First-principles data

binary-encounter-Bethe (BEB) theory on G0W0 levels//ωB97X-D3(BJ) gives gaseous ReO3(NH2) (name: amidotrioxorhenium) (remark: not checked against measurements) a total electron-impact ionization cross section Q$_{ion}$(100 eV) of 11.5 Å², a total electron-impact ionization cross section Q$_{ion}$(200 eV) of 9.86 Å², a total electron-impact ionization cross section Q$_{ion}$(500 eV) of 6.15 Å² and a total electron-impact ionization cross section Q$_{ion}$(1000 eV) of 3.82 Å².
binary-encounter-Bethe (BEB) theory on G0W0 levels//ωB97X-D3(BJ) predicts that gaseous C2H3Cl (name: chloroethylene) (remark: not checked against measurements) has a total electron-impact ionization cross section Q$_{ion}$(100 eV) of 8.17 Å², a total electron-impact ionization cross section Q$_{ion}$(200 eV) of 6.37 Å², a total electron-impact ionization cross section Q$_{ion}$(500 eV) of 3.68 Å² and a total electron-impact ionization cross section Q$_{ion}$(1000 eV) of 2.21 Å².
binary-encounter-Bethe (BEB) theory on G0W0 levels//ωB97X-D3(BJ) gives gaseous CrO2H(NMe2) (name: (dimethylamido)hydridodioxochromium) (remark: not checked against measurements) a total electron-impact ionization cross section Q$_{ion}$(100 eV) of 14.8 Å², a total electron-impact ionization cross section Q$_{ion}$(200 eV) of 12.4 Å², a total electron-impact ionization cross section Q$_{ion}$(500 eV) of 7.67 Å² and a total electron-impact ionization cross section Q$_{ion}$(1000 eV) of 4.75 Å².
binary-encounter-Bethe (BEB) theory on G0W0 levels//ωB97X-D3(BJ) predicts that gaseous GeMe3(OCH2CF3) (name: trimethyl(2,2,2-trifluoroethoxy)germane) (remark: not checked against measurements) has a total electron-impact ionization cross section Q$_{ion}$(100 eV) of 21.3 Å², a total electron-impact ionization cross section Q$_{ion}$(200 eV) of 17.7 Å², a total electron-impact ionization cross section Q$_{ion}$(500 eV) of 10.8 Å² and a total electron-impact ionization cross section Q$_{ion}$(1000 eV) of 6.68 Å².
binary-encounter-Bethe (BEB) theory on Hartree-Fock orbitals with an ωB97M-V threshold predicts that gaseous YCl3(PMe3) (name: trichloro(trimethylphosphine)yttrium) (remark: not checked against measurements) has a total electron-impact ionization cross section Q$_{ion}$(100 eV) of 23.8 Å², a total electron-impact ionization cross section Q$_{ion}$(200 eV) of 18.5 Å², a total electron-impact ionization cross section Q$_{ion}$(500 eV) of 10.7 Å² and a total electron-impact ionization cross section Q$_{ion}$(1000 eV) of 6.41 Å².
binary-encounter-Bethe (BEB) theory on G0W0 levels//ωB97X-D3(BJ) gives gaseous AlBr3(thf) (name: tribromo(tetrahydrofuran)aluminium) (remark: not checked against measurements) a total electron-impact ionization cross section Q$_{ion}$(100 eV) of 26.2 Å², a total electron-impact ionization cross section Q$_{ion}$(200 eV) of 20.1 Å², a total electron-impact ionization cross section Q$_{ion}$(500 eV) of 11.5 Å² and a total electron-impact ionization cross section Q$_{ion}$(1000 eV) of 6.88 Å².
binary-encounter-Bethe (BEB) theory on G0W0 levels//ωB97X-D3(BJ) predicts that gaseous TaO(OH)3 (name: trihydroxooxotantalum) (remark: not checked against measurements) has a total electron-impact ionization cross section Q$_{ion}$(100 eV) of 12.0 Å², a total electron-impact ionization cross section Q$_{ion}$(200 eV) of 10.2 Å², a total electron-impact ionization cross section Q$_{ion}$(500 eV) of 6.37 Å² and a total electron-impact ionization cross section Q$_{ion}$(1000 eV) of 3.95 Å².
binary-encounter-Bethe (BEB) theory on G0W0 levels//ωB97X-D3(BJ) gives gaseous AsOBr2 (name: dibromooxoarsenic) (remark: not checked against measurements) a total electron-impact ionization cross section Q$_{ion}$(100 eV) of 12.5 Å², a total electron-impact ionization cross section Q$_{ion}$(200 eV) of 9.63 Å², a total electron-impact ionization cross section Q$_{ion}$(500 eV) of 5.51 Å² and a total electron-impact ionization cross section Q$_{ion}$(1000 eV) of 3.30 Å².